Calculated properties

G0W0@r2SCAN (with r2SCAN's spin-orbit coupling added) run on Cs2TlF5 [No. 12] finished: calculated G0W0+SOC direct band gap = 6.81 eV, calculated energy of the minimum direct gap above Eg in G₀W₀ with SO coupling = 0.00 eV
r2SCAN+rVV10 run on CaAlSiH [No. 156] finished: formation energy from the elements = -0.48 eV per atom
RPBE against the same mixture run on shandite-type Ni3Pb2Se2 [No. 166], compare: mixture finished: RPBE reaction energy for formation from the competing phases = 102 meV/atom
r2SCAN run on zinc selenite [No. 148] finished: r2SCAN high-frequency relative permittivity = 3.63
PBE run on Tb2Ti2O5S2 [No. 139] (remark: 4f levels left out) finished: calculated energy band gap = 0.77 eV
HSE06 run on Pt3As2P4 [No. 61] finished: calculated minimum direct band gap = 1.49 eV, calculated band gap including spin-orbit coupling = 1.23 eV
r2SCAN run on LiFe4AlO8 [No. 160] finished: formation energy from the elements = -1.99 eV per atom
r2SCAN+rVV10 run on tetragonal sodium borohydride [No. 137] finished: formation energy from the elements = -0.39 eV per atom [measured: NaBH4 (Fm-3m): formation enthalpy -191.84 kJ/mol, or -0.33138 eV/atom (single crystal, 298.15 K, solution calorimetry)]